Computed values

compound	case	functional	remark	result
gaseous MoF5(NHtBu)	name: (tert-butylamido)pentafluoromolybdenum	G0W0@ωB97X-D3(BJ)//ωB97X-D3(BJ)	not checked against measurements	ionisation energy of occupied level 7, counted from the highest, degenerate levels grouped 14.0 eV; ionisation energy of occupied level 8, counted from the highest, degenerate levels grouped 14.2 eV; ionisation energy of occupied level 9, counted from the highest, degenerate levels grouped 14.6 eV; ionisation energy of occupied level 10, counted from the highest, degenerate levels grouped 14.6 eV; ionisation energy of occupied level 11, counted from the highest, degenerate levels grouped 14.7 eV; ionisation energy of occupied level 12, counted from the highest, degenerate levels grouped 15.2 eV
gaseous CrO(OH)	name: hydroxooxochromium	G0W0@ωB97X-D3(BJ)//ωB97X-D3(BJ)	not checked against measurements	ionisation energy of occupied level 7, counted from the highest, degenerate levels grouped 12.7 eV; ionisation energy of occupied level 8, counted from the highest, degenerate levels grouped 12.8 eV; ionisation energy of occupied level 9, counted from the highest, degenerate levels grouped 12.9 eV; ionisation energy of occupied level 10, counted from the highest, degenerate levels grouped 13.2 eV; ionisation energy of occupied level 11, counted from the highest, degenerate levels grouped 17.4 eV; ionisation energy of occupied level 12, counted from the highest, degenerate levels grouped 27.5 eV
gaseous GeMe3(NHMe)	name: trimethyl(methylamino)germane	G0W0@ωB97X-D3(BJ)//ωB97X-D3(BJ)	-	ionisation energy of occupied level 7, counted from the highest, degenerate levels grouped 14.7 eV; ionisation energy of occupied level 8, counted from the highest, degenerate levels grouped 15.4 eV; ionisation energy of occupied level 9, counted from the highest, degenerate levels grouped 16.8 eV
gaseous InHBr	name: bromohydridoindium	G0W0@ωB97X-D3(BJ)//ωB97X-D3(BJ)	not checked against measurements	ionisation energy of occupied level 7, counted from the highest, degenerate levels grouped 23.3 eV; ionisation energy of occupied level 8, counted from the highest, degenerate levels grouped 25.1 eV; ionisation energy of occupied level 9, counted from the highest, degenerate levels grouped 25.3 eV